Computed values

formula  case  theory  remark  thermochemical threshold Eth(0 K) [eV]
gas-phase ion-pair formation e⁻ + NbCl5(PMe3) → NbCl5⁻ + PMe3⁺ + e⁻  -  B2GP-PLYP-D3(BJ)//ωB97X-D3(BJ)  not checked against measurements  6.10
gas-phase DEA channel Fe(C6H6)(C4H6) + e⁻ → Fe(C4H6)⁻ + C6H6  ligand: butadiene  B2GP-PLYP-D3(BJ)//ωB97X-D3(BJ)  not checked against measurements; the double hybrid and the other functionals disagree; a ground state's spin is unsure  2.95
gas-phase dissociative ionization e⁻ + Mg(OH)(dmap) → Mg(OH)⁺ + dmap + 2 e⁻  dmap: 1-dimethylamino-2-propoxo  B2GP-PLYP-D3(BJ)//ωB97X-D3(BJ)  not checked against measurements  12.46
the gas-phase dissociative electron attachment e⁻ + Si(CH2tBu)Cl3 → SiCl3 + CH2tBu⁻  -  CCSD(T)//ωB97X-D3(BJ)  not checked against measurements  3.75
gas-phase ion-pair formation e⁻ + PH(NEtMe)2 → PH(NEtMe)⁻ + NEtMe⁺ (rearranged) + e⁻  -  B2GP-PLYP-D3(BJ)//ωB97X-D3(BJ)  not checked against measurements  7.32
the gas-phase dissociative ionization e⁻ + AsMe2(NiPr2) → AsMe2⁺ + NiPr2 + 2 e⁻  -  PBE0-D3(BJ)//ωB97X-D3(BJ)  not checked against measurements  10.10
gas-phase dissociative electron attachment e⁻ + Mo(acac)3 → Mo(acac)2 + acac⁻  acac: acetylacetonato  B2GP-PLYP-D3(BJ)//ωB97X-D3(BJ)  not checked against measurements  1.43
gas-phase dissociative electron attachment e⁻ + MgCpCl → MgCl + Cp⁻  -  B2GP-PLYP-D3(BJ)//ωB97X-D3(BJ)  not checked against measurements  1.76
gas-phase dissociative electron attachment e⁻ + AsMe2(tBu) → AsMe(tBu)⁻ + CH3  -  B2GP-PLYP-D3(BJ)//ωB97X-D3(BJ)  not checked against measurements  1.89
the gas-phase dissociative ionization e⁻ + VPhCl3 → VPhCl2 + Cl⁺ + 2 e⁻  -  B2GP-PLYP-D3(BJ)//ωB97X-D3(BJ)  not checked against measurements  16.55
gas-phase dissociative ionization e⁻ + Nb(O)H(OiPr)2 → Nb(O)H(OiPr)⁺ (rearranged) + OiPr + 2 e⁻  -  B2GP-PLYP-D3(BJ)//ωB97X-D3(BJ)  not checked against measurements; a ground state's spin is unsure  12.65
gas-phase dissociative ionization e⁻ + SiH(NMe2) → SiH + NMe2⁺ (rearranged) + 2 e⁻  -  B2GP-PLYP-D3(BJ)//ωB97X-D3(BJ)  not checked against measurements  9.80